Simulation summary

* CsAlGe3O8 [P-1]: r²SCAN+rVV10 energy of formation -2.2 eV per atom
* Li2BaMg [Fm-3m]: DFT (r2SCAN) energy of formation 0.0 eV per atom